Compound	Space group	System	Functional	Substitution energy E_sub [eV]
SnGeSi3	R-3m	Mg substituting for Sn, 1 in 6	r²SCAN	1.3